Compound & Space group & System & Theory & Ir isomer shift relative to Ir metal [mm/s] \\
\hline
Ni$_2$Ir & Cmcm & 193Ir Mössbauer effect & r2SCAN & 0.66 \\